| crystal | symmetry | case | functional | result | expt. |
|---|---|---|---|---|---|
| AgAl5S8 | F-43m | - | r²SCAN | density 3.20 g/cm³; energy above competing phases 27 meV/atom; cohesive energy 4.30 eV/atom | Ag0.5Al2.5S4 (alloy, spinel, Fd-3m): density 3.26 g/cm³ (X-ray density) |
| magnesium metaphosphate | C2/c | - | r2SCAN+rVV10 | density 2.91 g/cm³; energy above competing phases 6 meV/atom; cohesive energy 5.52 eV/atom | MgP2O6 (amorphous): density 2.43 g/cm³ (melt-quenched glass) |
| magnesium tin nitride | Pna21 | Ag at an interstitial site | r²SCAN | volume that one added Ag atom takes up 22.3 Å³; change of the cell's net moment with one Ag atom added 0.00 μB | - |
| 9R perovskite barium metasilicate | - | Mg-for-Si substitution | the study of a defect (r2SCAN, against HSE06's band edges, with one trapped carrier's self-interaction removed) | defect's formation energy in mid-gap, under the growth that favours it -2.79 eV | - |